DFT results

pristine W(110), N atom (bonded to 2 C and Zr) of intact adsorbed ZrCp(NMe2)3, surface concentration Γ = 0.88 nm⁻² by r2SCAN+rVV10 (remark: partly dissociated, with a bond stretched by over 18%) -> bond length N-C 1.45 Å, bond length N-Zr 2.13 Å, height above the adsorbate-free surface's top heavy atom 4.7 Å
(2×1)-reconstructed Si0.5Ge0.5(100) with each dimer atom capped by a single H, N atom (in C6H18AlN3; bonded to 2 C and Al, and to Si of the surface) of reacted Al(NMe2)3 (inserted into a surface Ge-Si bond), surface concentration Γ = 0.82 nm⁻² by r2SCAN+rVV10 (remark: one random arrangement of the alloy; other products may be lower) -> bond length N-C 1.49 Å, bond length N-Al 2.05 Å, bond length N-Si (to the surface) 1.85 Å, height above the adsorbate-free surface's top heavy atom 1.8 Å
pristine Ir(111), N atom (bonded to 2 C and Ta) of intact adsorbed Ta(NtBu)(NEt2)3, surface concentration Γ = 0.63 nm⁻² by r2SCAN+rVV10 -> bond length N-C 1.46 Å, bond length N-Ta 2.03 Å, height above the adsorbate-free surface's top heavy atom 3.9 Å
hydroxylated wurtzite ZnO(10-10) bearing terminal OH, bridging OH and H2O at 3.0, 3.0 and 3.0 per nm² respectively, N atom (in C4H13N2Si; bonded to 2 C and Si) of the adsorbed product of the step O-H* + SiH(NMe2)3 → O-SiH(NMe2)2* + HNMe2, surface concentration Γ = 0.75 nm⁻² by r2SCAN+rVV10 (remark: the product may have lower forms) -> bond length N-C 1.45 Å, bond length N-Si 1.71 Å, height above the adsorbate-free surface's top heavy atom 2.0 Å
clean (100) surface of MgO, N atom (in a molecule with no bond to the surface; bonded to 2 C and Hf; one of 3 alike) of intact adsorbed HfCp(NMe2)3, surface concentration Γ = 0.71 nm⁻² by r2SCAN+rVV10 -> bond length N-C 1.46 Å, bond length N-Hf 2.09 Å, height above the adsorbate-free surface's top heavy atom 2.7 Å
pristine Mo(110), N atom (in C8H20N2Si; bonded to 2 C and Si) of reacted SiH2(NEt2)2 (split into C8H21N2Si (on Mo) and H (on Mo)), surface concentration Γ = 0.65 nm⁻² by r2SCAN+rVV10 (remark: other products may be lower) -> bond length N-C 1.46 Å, bond length N-Si 1.72 Å, height above the adsorbate-free surface's top heavy atom 3.6 Å